First-principles data

crystal & space group & theory & remark & result \\
\hline
Mg$_{4}$TiN$_{4}$ & P$\bar{1}$ & r2SCANh & - & enthalpy of formation -1.19 eV/atom \\
Tl$_{2}$Ag$_{2}$HfTe$_{4}$ & P4$_{2}$/mcm & r2SCAN+rVV10 & - & magnetization M 0.00 Bohr magnetons per atom \\
Cu$_{6}$Ga$_{2}$Al(10$\bar{1}$1) slab & P$\bar{6}$2m & DFT-PBEsol & - & surface formation energy 1.23 J/m² \\
Sr$_{5}$PtBi$_{3}$ & P6$_{3}$/mcm & r2SCAN+rVV10 & - & mass per unit volume 6.76 g/cc; ΔE vs. competing phases 53 meV atom⁻¹; cohesion energy 3.64 eV/atom; Fermi-level density of states 0.63 per eV per atom \\
Al2AsP & P3m1 & DFT (r2SCAN) & - & average volume per atom 21.6 Å3/atom \\
Cs7CaTe5F23 & P-1 & hybrid DFT (HSE06) & - & computed E$_{gap}$ 2.84 eV \\
BaWS$_{4}$(101) slab & Pnma & r2SCAN+rVV10 & perhaps lowered by a distortion & surface formation energy 0.37 J/m² \\
Na$_{2}$MgHfTe$_{4}$ & P2/m & r2SCAN+rVV10 & - & enthalpy of formation -1.06 eV/atom \\